r2SCAN+rVV10 predicts that a shorted capacitor of wurtzite Al0.67Sc0.33N (0001) between Pt(111) electrodes (8 cation planes thick, ordered alloy with zigzag chains of the rarer cation, fcc Pt strained to fit the film, abrupt single-domain model, polarized from bottom to top, with one added H atom in the layer of cation plane 3 from the bottom, one per 55 Å², neutral cell, planes counted from the interface that the polarization points away from) (remark: not checked against measurements) has an out-of-plane polar cation-anion offset in cation plane 7 of 0.54 Å and an out-of-plane polar cation-anion offset in cation plane 8 of 0.59 Å.